r2SCAN+rVV10 run on HfLiNaGeO₅ (space group P2₁) finished: formation enthalpy = -2.6 eV/atom
r2SCAN meta-GGA run on BaBr₂F₈ (space group I4̄) finished: shear modulus = 6 GPa, Young's modulus = 17 GPa